Computed values

Calculations on the (010) facet of Sr₅Al₂As₆ (Pbam, orthorhombic) (Sr termination above As, from the bulk band edges) with HSE yield an ionization energy of 2.0 eV. Calculations on a Ba dopant on a K site (Ba_K) in K₃Cd₂SbO₆ (C2/m, monoclinic) (4g (0, 0.32, 0)) with r2SCAN with HSE06 band edges yield a (+1/0) charge transition level above the VBM of 3.28 eV and a (+1/0) charge transition level below the CBM of 0.05 eV. Calculations on a missing Bi atom (V_Bi) in lisiguangite (BiCuPtS₃) (Δμ at the growth limit of lowest defect ΔH_f) with r2SCAN with HSE06 band edges yield a midgap formation energy of 1.89 eV. With r2SCAN with HSE06 band edges, we obtain for a F dopant on an O site (F_O) in NASICON-type RbZr₂(PO₄)₃ (Wyckoff position 36f (0.05, 0.21, 0.2), at the chemical potential limit most favorable to the defect) a midgap formation energy of 0.52 eV.